1. Y₄AgIn (space group P4/mmm), (110) surface plane, 5.0 Å slab: HSE06 density of states within about 0.2 eV of the Fermi level 1.071 states/eV per atom
2. InAl₂Sb₃ (space group C2), (100) surface plane, 20.0 Å slab: HSE12 electron affinity 3.75 eV
3. In₇GaSe₅S₃ (space group P3m1), neutral vacancy on the sulfur sublattice (site 3 of 3), supercell size: 48 atoms, reference: pure elements: LDA (remark: doubtful: it includes the strain energy of another functional's geometry) formation energy 2.73 eV
4. LaPdAl11 (space group P-1), neutral Al vacancy (next to 9 Al, 2 La and 1 Pd), 26-atom cell, from the pure elements: r²SCAN+rVV10 formation energy 0.62 eV
5. SrPtWO₆ (space group P312), (11-20) surface plane, 7.9 Å slab: PET-OMAD-S (machine-learned potential) surface energy 1.14 J/m2
6. GaAlS3 (space group Pnma), (010) surface, 3.6 Å film: PBEsol ionization potential 6.54 eV
7. TiPd₂ (space group I4/mmm), substitutional lutetium impurity at the palladium site, site fraction 1/18: HISS density of states within about 0.4 eV of the Fermi level 0.324 states/eV per atom
8. Cu3AsS4 (space group P-43m), Mn substituting for Cu, 1 in 12: r²SCAN density of states within about 0.4 eV of the Fermi level 0.313 states/eV per atom, spin polarisation near the Fermi level 0.27 %, net spin moment of the cell 4.733 μB, largest spin moment on one atom 4.178 μB
9. ordered In₀.₅Ga₀.₅Sb (space group Pmn2₁), (010) surface plane, 18.0 Å slab: PBEsol ionization potential 4.41 eV
10. Ba₂Pd₆GaAs (space group R-3m): PET-MAD-S 1.6 (machine-learned potential) formation energy -0.71 eV/atom
11. Co2PdAu5Ni6 (space group C2): EAM (force field) volume 13.5 Å³/atom
12. TaNbMnB4 (space group Imm2), (010) surface, 8.0 Å film: PBEsol surface energy 3.87 J/m2